DFT results

At the harmonic transition-state theory on rev-vdW-DF2 level, the reaction MoHOCl3* + H* → MoOCl3* + H2* on Mo(110) (remark: this method missed its lab check on barriers; only an estimate, as no saddle converged) shows a log10 of the forward rate constant in s⁻¹ (200 °C, per site at unit coverages) of 4.4, a log10 of the forward rate constant in s⁻¹ (300 °C, per site at unit coverages) of 6.2, a log10 of the forward rate constant in s⁻¹ (400 °C, per site at unit coverages) of 7.5 and a log10 of the backward rate constant in s⁻¹ (300 °C, per site at unit coverages) of 9.9. At the harmonic transition-state theory on r2SCAN+rVV10//rev-vdW-DF2 level, the reaction Ru(dmbd)* + O* → Ru(CH3C(CH2)C(CH2)CH2)* + OH* on Ru(10-15) (dmbd: 2,3-dimethylbutadiene) (remark: the same calculation in rev-vdW-DF2 missed its lab check on barriers) shows a log10 of the forward rate constant in s⁻¹ (200 °C, per site at unit coverages) of -2.2, a log10 of the forward rate constant in s⁻¹ (300 °C, per site at unit coverages) of 0.4, a log10 of the forward rate constant in s⁻¹ (400 °C, per site at unit coverages) of 2.2 and a log10 of the backward rate constant in s⁻¹ (300 °C, per site at unit coverages) of -1.3. According to harmonic transition-state theory on RPBE//rev-vdW-DF2, the reaction BHOC(CF3)(CHC(CF3)(O))* → BOC(CF3)(CHC(CF3)(O))* + H* on Ir(111) (remark: the barrier may be too low, as DFT didn't follow the whole path) has a log10 of the forward rate constant in s⁻¹ (200 °C) of 9.9, a log10 of the forward rate constant in s⁻¹ (300 °C) of 10.4, a log10 of the forward rate constant in s⁻¹ (400 °C) of 10.7 and a log10 of the backward rate constant in s⁻¹ (300 °C, per site at unit coverages) of 5.7. At the harmonic transition-state theory on RPBE//rev-vdW-DF2 level, the reaction H2* + Cl* → HCl* + H* on Rh(111) precovered with 6.0 I per nm² (1.01 nm² cell) (remark: DFT didn't follow the whole path) shows a log10 of the forward rate constant in s⁻¹ (200 °C, per site at unit coverages) of 1.7, a log10 of the forward rate constant in s⁻¹ (300 °C, per site at unit coverages) of 3.5, a log10 of the forward rate constant in s⁻¹ (400 °C, per site at unit coverages) of 4.9 and a log10 of the backward rate constant in s⁻¹ (300 °C, per site at unit coverages) of 3.0.